Simulation summary

According to r²SCAN+D3(BJ)-ATM, the point defect V_{P}⁰ (site 5 of 7) in In3Ga2Al2P7 [#160] (42-atom cell) (remark: doubtful) has a net spin moment of the cell of 0.333 μB and a largest spin moment on one atom of 0.043 μB.

According to r2SCAN meta-GGA, the La6PAs5 (010) surface [#12] (19.4 Å film) has a mean distance to the nearest neighbour of 3.018 Å, a distance between the film's outermost nuclei of 17.35 Å and a shortest distance between two atoms of 2.894 Å.

At the r2SCAN meta-GGA level, KLaZrSnO6 [I-4] (remark: doubtful) shows a hole mass (harmonic mean over directions) of 1.672 m_e.

According to r²SCAN+rVV10, a neutral C interstitial in Sr3LaFe4O12 [Im-3m] (40-atom cell, from the pure elements) (remark: doubtful: it includes the strain energy of another functional's geometry) has a formation energy of 2.46 eV.

At the vdW-DF2 level, the point defect V_{Zn}⁰ (9-fold site) in Zr2Zn3 [#127] (30-atom cell) shows a density of states within about 0.4 eV of the Fermi level of 0.643 states/eV per atom.

According to GAM, a sheet of Hf3Pt2Se10 [C2/m] (2 layers) has an ionization energy of 5.17 eV.

According to AM05, the point defect Zn_{Al} (11-fold site) in ZrPdAl5 [#123] (1 in 20) (remark: doubtful: it includes the strain energy of another functional's geometry) has a substitution energy of -0.04 eV.

At the r2SCAN meta-GGA level, Pd3PtIn4 [Im-3m] shows a volume of 17.5 Å³ per atom.

According to DFT (PBEsol), NiCu2AgAl [#6] has a calculated band gap of 0.00 eV.

At the r²SCAN+rVV10 level, the LaAuCu2 (11-20) surface [#160] (4.3 Å film) (remark: doubtful: it includes the strain energy of another functional's geometry) shows a surface energy of 1.34 J/m².

At the DFT-LDA level, Ti3S4Te2 [#12] shows a density of states within about 0.4 eV of the Fermi level of 0.390 states/eV per atom.

According to r2SCAN meta-GGA, the point defect In_{Sn} (site 2 of 2) in Ag2Sn3Se8 [#12] (1 in 6) has a substitution energy of 0.03 eV.